Calculated properties

Cu2HgPbS2Se2 in Fmm2 by r²SCAN → DOS near EF (about ±0.2 eV) 0.251 states/eV per atom
MnH2 in I4/mmm, at 15 GPa by PBEsol+SOC (remark: not the ground state) → magnetization M 0.00 μ_B/atom
HfMo6P4 in P-6m2, at 1.5 GPa by HSEsol → mean atomic volume 14.2 Å³/atom
NaBiHf2O6 in C2/m, no. 12, on the lattice of NaBiTi2O6 by r²SCAN → electron effective mass 1.34 mₑ
YHf4Co5 in P4/mmm by LDA → DOS near EF (about ±0.2 eV) 0.937 states/eV per atom
scandium chloride in P2_1/c, no. 14, at 8 GPa by TM → electron effective mass 2.16 mₑ
CsZn4Bi3 in P4/mmm, no. 123 by GGA-PBEsol (remark: doubtful) → DOS near EF (about ±0.2 eV) 0.126 states/eV per atom
hafnia in Pnma, no. 62 by HSE06 → calculated band gap 6.08 eV [expt.: HfO2 (phase not stated): band gap = 6.0 eV (gate dielectric)]
VPd5Te in P4/mmm, no. 123 by OFR2 → DOS near EF (about ±0.4 eV) 0.797 states/eV per atom, maximum local spin moment 1.678 μ_B
Sn3SiC in Ima2, no. 46, at 1 GPa by GGA-PBEsol (remark: doubtful) → DOS near EF (about ±0.2 eV) 0.297 states/eV per atom
Cu2GaAsSe4 in I-4 by HSE06 → calculated band gap 1.20 eV
Ba5AuZn4 in P4/mmm, no. 123 by PET-MAD-S 1.6 (machine-learned potential) → compression modulus 28 GPa
CsTaAs2O8 in C2/m, no. 12 by GGA-PBEsol (remark: doubtful) → reciprocal of the direction-averaged inverse hole effective mass 4.489 mₑ
WCoNi2Si5 in Imm2 by GGA-PBEsol → E_f -0.34 eV atom⁻¹
YInSe3 in R3m, no. 160 by HSEsol → calculated band gap 1.42 eV
cubic BaFeO3 in Pm-3m, +1.2% uniaxial strain along [001] by TM → DOS near EF (about ±0.2 eV) 0.231 states/eV per atom, spin polarisation of the electronic states near the Fermi level -17.18 %, maximum local spin moment 2.948 μ_B, strain energy 1.024 meV atom⁻¹, applied uniaxial stress (σ > 0 for tension) 2.273 GPa
Co2Ag2Cu in R3m, no. 160 by vdW-DF2 (remark: doubtful: it includes the strain energy of another functional's geometry) → E_f 0.47 eV atom⁻¹
AgLiCdSiSe4 in I-4 by GGA-PBEsol → density 4.900 g/cm^3, mean nearest-neighbour (NN) spacing 2.403 Å, unit-cell edge length a 5.744 Å, cell length c 11.73 Å, mean Li-site bond distance (CN = 4) 2.497 Å
CdGeO3 in R-3c, at 20 GPa by GGA-PBEsol → (V − V0)/V0 -7.953 %
B6As5Sb in Cm, -2% biaxial strain in the (001) plane by GGA-PBEsol → mean atomic volume 13.9 Å³/atom
Li2CdSTe in P3m1, no. 156, +1.5% biaxial strain in the (0001) plane by r2SCAN+SOC → electron effective mass 0.19 mₑ
C10H22MnN4O16P4 in P-1, no. 2, at 5 GPa by HSEsol → maximum local spin moment 4.371 μ_B
SmCo2P2 in I4/mmm, -1.6% uniaxial strain along [001] by GGA-PBEsol → magnetization M 1.35 μ_B/atom
ordered Mg0.5Cd0.5Ag in P4/mmm, no. 123 by HISS → calculated band gap 0.00 eV